Computed values

| compound | space group | method | result |
|---|---|---|---|
| La2Hf3N6 | I4/mmm | r2SCAN | bulk elastic modulus 175 GPa |
| VWC (vanadium tungsten carbide) | P3m1, trigonal | r2SCAN | total magnetic moment per atom 0.0 μB per atom |
| Na2NiIrO4 | P2/m | r2SCAN+U | formation energy -1.4 eV atom⁻¹ |
| ZrTa₅B₆C₄ | R3̄m, rhombohedral | r2SCAN | mass density 11.87 g/cm3; energy above the convex hull of competing phases 299 meV/atom; E_coh per atom 7.51 eV atom⁻¹; total density of states (TDOS) at E_F 0.42 per eV per atom |
| YbBe₂N₂ (ytterbium beryllium nitride) | P3̄m1, trigonal | r2SCAN | total magnetic moment per atom 0.0 μB per atom |
| Sc-Ru-Ag-Zn compound Sc₃Ru₂Ag₃Zn₄ | P4/mmm, tetragonal | r2SCAN | modulus of rigidity 46 GPa; Young's modulus E 122 GPa |
| CdTeO₃ | Aem2, orthorhombic | r2SCAN+rVV10 | total magnetic moment per atom 0.0 μB per atom |
| Cs₃NiO₂(O₂)₂ | P1̄, triclinic | r2SCAN | mass density 4.07 g/cm3; energy above the convex hull of competing phases 29 meV/atom; E_coh per atom 3.44 eV atom⁻¹ |
| Co₂N (cobalt nitride) | Pnnm, orthorhombic | r2SCAN+rVV10 | formation energy 0.1 eV atom⁻¹ |
| CsAgC₂ (cesium silver carbide) | P4₂/mmc, tetragonal | r2SCAN | total magnetic moment per atom 0.0 μB per atom |
| EuSbO₄ | P2/c, monoclinic | PBEsol | ΔE(f → empty bands) in the Hubbard-I limit 7.8 eV |
| WSeF₄ | I4mm, tetragonal | r2SCAN+D4 | mean atomic volume 20 Å³ per atom |